{"compound": "A-type Sc2O3", "method": "DFT (r2SCAN)", "calculated lowest direct band-gap energy E_dir [eV]": 4.390, "experimental value": "Sc2O3 (Ia-3): band gap 5.7 eV"}
{"compound": "Bi2OSe2", "space_group": "No. 129", "method": "r²SCAN+D3(BJ)", "calculated lowest direct band-gap energy E_dir [eV]": 0.988}